First-principles data

When Rh2FeNb in P4/mmm is calculated with r²SCAN, the magnetisation μ0M is 0.54 T and the degree of spin polarisation at the Fermi energy is -70 %.

When Eu2Si2O7 in Pnma is calculated with r²SCAN, the magnetisation μ0M is 0.95 T.

When PtEuSi in P213 is calculated with r²SCAN, the magnetisation μ0M is 1.22 T and the degree of spin polarisation at the Fermi energy is 68 %.

When Ni9YCa2 in R-3m is calculated with r²SCAN, the magnetisation μ0M is 0.17 T and the degree of spin polarisation at the Fermi energy is -40 %.

We ran r2SCAN+rVV10 on PuNaTe2 in R-3m and found that its magnetisation μ0M is 0.45 T and its degree of spin polarisation at the Fermi energy is 100 %.

We ran r²SCAN on IrThBa2O6 in Fm-3m and found that its magnetisation μ0M is 0.075 T and its degree of spin polarisation at the Fermi energy is -100 %.

When NiCoMnSb in F-43m is calculated with r²SCAN, the magnetisation μ0M is 1.27 T and the degree of spin polarisation at the Fermi energy is -52 %.

When CrSc6S8 in I4/mmm is calculated with r²SCAN, the magnetisation μ0M is 0.16 T and the degree of spin polarisation at the Fermi energy is 0.0 %.